## wurtzite AlN (P63mc), Ga on Al's site next to interstitial N, charge +2, spin 1/2, about C1 symmetry, nucleus: Al with 5 N at 1.85 to 2.27 Å, 1.94 Å from the atom with the most spin
PBEsol on HSE06 geometries results
remark: the isotropic part lacks core polarization
a_iso(²⁷Al): 9.13 MHz
²⁷Al anisotropic hyperfine constant b (A∥ = a + 2b): 3.55 MHz

## alpha-Al2O3 (R-3c), Hf on Al's site next to Si on Al's site, charge +1, spin 1/2, about C3 symmetry, nucleus: Al with 6 O at 1.83 to 2.05 Å, 3.37 Å from the atom with the most spin, mean of 3 alike
DFT-HSE06 results
remark: this charge is never the stable one; the isotropic part lacks core polarization
a_iso(²⁷Al): 3.86 MHz
²⁷Al anisotropic hyperfine constant b (A∥ = a + 2b): 0.51 MHz